Simulation summary

DFT-PBEsol run on Ta5CrC3Si3 (Cm) finished: volume = 13.1 Å³ per atom